DFT results

Q: What does r²SCAN+rVV10 give for the etch step (*NH)(*O)SiF2 + HF(g) + H2O(g) → (*NH)SiF3 + *OH + H2O(g) (HF breaking the Si-O back bond, with H2O as the proton's relay; once the site has reacted with 1 HF) on a-Si2N2O with coverages of 1.7 nm⁻² for NH2, 3.4 nm⁻² for OH and 3.4 nm⁻² for NH (the Si atom with initial neighbours F 1.58 Å, F 1.60 Å, O 1.62 Å, N 1.68 Å, cleaving its 1.62 Å bond, 1.18 nm² slab cell) (remark: one patch of a glass that a learned potential made; one site of one small amorphous model; the surface is metastable, as it has a lower form)?
A: The theoretical band gap of the thin slab before the reaction step, including surface states is 4.40 eV.

Q: What does HSE06-D3(BJ)//r²SCAN+rVV10 give for the reaction N-H* + BF3 → N-BF2* + HF (first ligand exchange) on β-Si3N4(0001) with 6.0 NH2 and 6.0 NH per nm² (1.50 nm² cell)?
A: The theoretical thin-slab band gap including surface states before the reaction is 4.15 eV, the top of the slab's occupied states referenced to vacuum before the step is -4.86 eV, the vacuum-referenced LUMO level of the slab prior to the reaction is -0.71 eV, the theoretical band gap of the thin slab at the transition state (surface states included) is 4.60 eV, the theoretical gap between the highest occupied and lowest unoccupied levels of the reacted thin slab (surface states included, any gaseous product removed) is 4.50 eV and the slab HOMO energy vs. vacuum after reaction (any gas-phase product removed) is -5.38 eV.

Task: estimate the HSE06-D3(BJ)//r²SCAN+rVV10 result for the etch step (*Ge)(*GeH)GeF2 + H2O(g) → (*GeH)GeF2(OH) + *GeH (H2O breaking the Ge-Ge back bond; once the site has reacted with 1 HF) on Ge(110):H (1 H per top Ge) (A_cell = 1.36 nm²) (remark: its k-points omit Γ, so the gap may be too wide).
Answer: theoretical band gap of the thin slab before the reaction step, including surface states 2.40 eV, highest occupied orbital energy of the initial slab on the absolute vacuum scale -5.42 eV, E_LUMO − E_vac of the slab before reaction -3.01 eV and theoretical thin-slab energy gap with the products still on the surface, taking surface states into account 2.45 eV

Task: estimate the HSE06-D3(BJ)//r²SCAN+rVV10 result for the etch step (*GeH)(*Si)2Si(OH) + HF(g) + HF(g) → (*GeH)(*Si)2SiF + HF(g) + H2O(g) (HF replacing OH, with a second HF as the proton's relay) on (OH + H)/Si0.5Ge0.5(100) (one Si–OH and one Ge–H per dimer, alternate sides of the row) (central Si, starting bonds to O/Si/Si/Ge = 1.66/2.35/2.36/2.47 Å, dissociation of the 1.66 Å bond, 1.22 nm² per cell) (remark: its k-points omit Γ, so the gap may be too wide; one random arrangement of the alloy).
Answer: theoretical band gap of the thin slab before the reaction step, including surface states 1.89 eV, highest occupied orbital energy of the initial slab on the absolute vacuum scale -4.99 eV, E_LUMO − E_vac of the slab before reaction -3.10 eV, theoretical thin-slab band gap including surface states at the transition state 1.85 eV, theoretical electronic band gap of the thin slab model at the end of the step, including surface states, with any evolved gas removed 1.88 eV and slab HOMO energy vs. vacuum after reaction, with any gas-phase product removed -5.26 eV

Task: estimate the r²SCAN+rVV10 result for the etch step (*Si)2(*SiCl)SiCl + Cl(g) → Si-Cl-Si, with the radical bridging the two atoms whose bond has parted (Cl• breaking the Si-Si dimer bond; doped with As; As in place of a subsurface Si, two bonds from the site) on Cl-Si(100) surface (2×1, 1 Cl on each dimer atom) (A_cell = 1.18 nm²) (remark: for very heavy doping, and the dopant's effect is uncertain by about 0.1 eV; its k-points omit Γ, so the gap may be too wide).
Answer: theoretical electronic band gap of the thin slab model at the end of the step, including surface states, with any evolved gas removed 0.06 eV

Q: What does HSE06-D3(BJ)//r²SCAN+rVV10 give for the etch step *Al + *OH + HI(g) → *Al-I + H2O(g) (HI turning OH into H2O) on AlN(0001) with 75% of the top-layer Al atoms terminated by OH and 25% by H2O (A_cell = 1.00 nm²) (remark: one edge is a state of the slab's back; the polar slab has an unscreened field; the surface is metastable, as it has a lower form)?
A: The theoretical band gap of the thin slab before the reaction step, including surface states is 4.01 eV, the highest occupied orbital energy of the initial slab on the absolute vacuum scale is -7.56 eV and the E_LUMO − E_vac of the slab before reaction is -3.55 eV.

Task: estimate the HSE06-D3(BJ)//r²SCAN+rVV10 result for the etch step (*O)2SiF2 + H(g) → (*O)SiHF2 + *O• (H• breaking the Si-O back bond, from the Si side) on α-quartz SiO2(0001) with 9.7 F per nm² (1.44 nm² cell) (remark: one edge is a state of the slab's back).
Answer: theoretical band gap of the thin slab before the reaction step, including surface states 7.75 eV, highest occupied orbital energy of the initial slab on the absolute vacuum scale -10.33 eV, E_LUMO − E_vac of the slab before reaction -2.58 eV, theoretical thin-slab band gap including surface states at the transition state 1.58 eV and theoretical thin-slab energy gap with the products still on the surface, taking surface states into account 3.52 eV